[r²SCAN] Ti2CrIr2AgAl2 (P-4m2, #115), iridium-193 Mössbauer spectra: site-averaged isomer shift δIS (rel. to Ir metal) = 0.92 mm/s
[r²SCAN] Ir2B (Fdd2, #43), iridium-193 Mössbauer spectra: site-averaged isomer shift δIS (rel. to Ir metal) = -0.45 mm/s
[r²SCAN] Ta4Ir5In (Pmmm), 193Ir Mössbauer spectrum: site-averaged isomer shift δIS (rel. to Ir metal) = 0.60 mm/s
[r²SCAN] Ti6CrIr5 (Cmmm, #65), iridium-193 Mössbauer spectra: site-averaged isomer shift δIS (rel. to Ir metal) = 1.48 mm/s